MoOBr3 adsorbate on Mo(110) / r2SCAN+rVV10//rev-vdW-DF2 (remark: the same calculation in rev-vdW-DF2 missed its lab check on binding energies) / harmonic-oscillator adsorption free energy at 10 Pa, 200 °C: -4.89 eV / harmonic-oscillator adsorption free energy at 10 Pa, 300 °C: -4.59 eV / harmonic-oscillator adsorption free energy at 10 Pa, 400 °C: -4.28 eV